Simulation summary

Calculations on a Ga atom (bonded to 4 O; 3.66 Å from the defect) at an O vacancy with two H 3.4 and 5.8 Å away (charge +2; as one H on metal and a hydroxyl; the missing O was bonded to 2 Ga and 1 Zn; the metals nearest to the vacant site are Ga at 1.7 Å, Ga at 2.0 Å, Zn at 2.2 Å, Ga at 3.3 Å and Zn at 3.4 Å) in a-GaZnO (Ga:Zn = 2:1) with HSE06 on r2SCAN geometries (remark: such values missed their lab check; a learned potential made the glass; includes a lasting rearrangement of the glass) yield a quadrupole coupling C_Q of ⁷¹Ga of 21.1 MHz. With LAK on r2SCAN geometries, we obtain for a Ga atom (neighbours O at 1.89, 1.92, 1.93 and 2.17 Å; H at 1.59 Å; nearest metal Ga at 2.93 Å; 1.59 Å from the defect) at an O vacancy holding one H (charge -1; as H on metal; the missing O was bonded to 3 Ga; nearest metals Ga at 1.4 Å, Ga at 1.5 Å, Ga at 2.6 Å, Ga at 2.8 Å and Ga at 3.4 Å) in amorphous Ga2O3 (remark: such values missed their lab check; a learned potential made the glass; the structure isn't a minimum in HSE06; metals trap two of the electrons) a quadrupole coupling C_Q of ⁷¹Ga of 39.3 MHz and a field-gradient asymmetry η of 0.79. Calculations on a Ga atom (bonded to 4 O; to 5 O without the defect; 2.59 Å from the defect) at interstitial H (charge -1; as a hydroxyl; nearest metals Ga at 2.3 Å, Ga at 2.5 Å, Ga at 2.6 Å, Ga at 2.7 Å and Ga at 2.7 Å) in amorphous In-Ga oxide (In:Ga = 1:5) with HSE06 on r2SCAN geometries (remark: such values missed their lab check; a learned potential made the glass; metals trap two of the electrons, and in HSE06 such forms are almost never as stable as charge +1; includes a lasting rearrangement of the glass) yield a quadrupole coupling C_Q of ⁷¹Ga of -15.4 MHz.